According to DFT-r2SCAN, In4PS8 (space group F-43m, cubic) has a density of 4.20 g/cm³, an energy above competing phases of 221 meV/atom, a cohesive energy of 3.26 eV/atom and a states at Fermi level of 0.11 per eV per atom. At the DFT-r2SCAN level, LuZr2N3 (space group Immm, orthorhombic) shows a bulk modulus of 239 GPa. At the r2SCAN+D4 level, the (10-14) surface of Ac2Ge2Te (space group R-3m) shows a surface energy of 0.9 J/m². At the Boltzmann equation in r2SCAN+U, with Pt's mass set to 51 level, PtVO4 (space group I41md, tetragonal) (temperature: 300, mass of: Pt, mass: 51.0) (remark: without scattering by spins) shows a mean lattice thermal conductivity at 300 K by the Boltzmann equation in r2SCAN+U, with one element's mass changed of 24.87 W/(m K), a lattice thermal conductivity in its best direction at 300 K by the Boltzmann equation in r2SCAN+U, with one element's mass changed of 32.97 W/(m K), a lattice thermal conductivity in its worst direction at 300 K by the Boltzmann equation in r2SCAN+U, with one element's mass changed of 20.83 W/(m K), a ratio of the best direction's lattice thermal conductivity to the worst's at 300 K by the Boltzmann equation in r2SCAN+U, with one element's mass changed of 1.58, a mean lattice thermal conductivity with one isotope of each element at 300 K by the Boltzmann equation in r2SCAN+U, with one element's mass changed of 24.91 W/(m K) and a lattice thermal conductivity along a at 300 K by the Boltzmann equation in r2SCAN+U, with one element's mass changed of 20.83 W/(m K). According to r2SCAN+U, with HSE06's ε∞, NiGeO2 (space group P1, triclinic) has a highest vibration at Γ, with the longitudinal shift of 797 cm⁻¹. At the DFT-r2SCAN level, Ca2GeS4 (space group Pnma) shows an energy of formation of -1.6 eV per atom. According to DFT-r2SCAN, LaAu2Bi (space group P63/mmc, hexagonal) has a width of the hyperbolic range of photon energy of 0.00 eV, a chroma C* of 6, a lightness L* of 75, a redness a* of 6, a yellowness b* of -1 and a least plasma energy over polarisations of 3.14 eV. At the r2SCAN+rVV10 level, Ga2SnBi2 (space group I4/mmm, tetragonal) shows a net moment of 0.0 μB per atom. At the r2SCAN with independent particles and HSE06's gap, at long wavelengths level, o-Zr3N4 shows a long-wave birefringence by independent particles of 0.143 and a long-wave refractive index by independent particles of 2.96. Experiment gives Zr3N4 (phase not stated) a refractive index of 3.2. At the DFT-r2SCAN level, RbLiTiF6 (space group P312, trigonal) shows a calculated least direct gap of 5.62 eV. According to DFT-r2SCAN, ZrB (space group R-3m, rhombohedral) has a resistivity at 300 K of a square wire 8 nm wide in r2SCAN, with any correction for spin-orbit coupling of 25.7 μΩ cm, a Drude lifetime of the electrons at 300 K in r2SCAN, with any correction for spin-orbit coupling of 20.1 fs, a phonon-limited resistivity at 77 K by Ziman's formula of 1.77 μΩ cm, a plasma energy in r2SCAN, with any correction for spin-orbit coupling of 3.75 eV, a rise of the phonon-limited resistivity with temperature at 300 K in r2SCAN, with any correction for spin-orbit coupling of 0.408 % per K and a ratio of the highest to the lowest resistivity by direction in r2SCAN, with any correction for spin-orbit coupling of 4.19. At the DFT-r2SCAN level, AlAsO4 (space group P3121) shows an electronic permittivity by r2SCAN of 2.56. At the DFT-HSE06 level, InAsSe (space group C2/m, monoclinic) shows a calculated band gap of 0.7 eV. At the DFT-r2SCAN level, MgInGaTe4 (space group I-4, tetragonal) shows a density of 4.99 g/cm³, an energy above competing phases of 0 meV/atom and a cohesive energy of 2.91 eV/atom. According to DFT-r2SCAN, YCo2GaC (space group Cmcm) has an energy of formation of -0.3 eV per atom. According to DFT-r2SCAN, Cr6Re7 (space group R-3m) has a volume of 13 Å³ per atom. According to r2SCAN+rVV10, AlPSe2S2 (space group P222) has a density of 2.86 g/cm³, an energy above competing phases of 35 meV/atom and a cohesive energy of 3.69 eV/atom. At the PBE0 level, PbPdF4 (space group I4/mcm, tetragonal) shows a calculated band gap of 3.9 eV. According to DFT-HSE06, CaTi2SnO6 (space group Amm2, orthorhombic) has a calculated least direct gap of 2.87 eV and a calculated band gap with spin-orbit coupling of 2.87 eV. At the DFT-r2SCAN level, Ca3CoNb2O9 (space group P21/c) shows an energy of formation of -3.0 eV per atom. At the DFT-HSE06 level, Li2ZrN2 (space group P-3m1, trigonal) shows a calculated band gap of 2.8 eV. At the r2SCANh level, Bi2NiO6 (space group P42/mnm, tetragonal) (remark: the magnetic order is undecided) shows a largest atomic moment of 1.68 μB and a magnetisation of 0.00 T. At the Boltzmann equation in the hybrid HSE06 level, GdVO4 (space group I41/amd, tetragonal) (temperature: 300) (remark: without scattering by spins) shows a mean lattice thermal conductivity at 300 K by the Boltzmann equation in HSE06 of 7.70 W/(m K), a lattice thermal conductivity in its worst direction at 300 K by the Boltzmann equation in HSE06 of 7.07 W/(m K) and a ratio of the best direction's lattice thermal conductivity to the worst's at 300 K by the Boltzmann equation in HSE06 of 1.26. Experiment gives it a thermal conductivity of 12.3 W/(m K) (zircon, single crystal, along c, 300 K, undoped). At the DFT-HSE06 level, K2Pt3SnSe6 (space group P-3m1) shows a calculated least direct gap of 1.99 eV.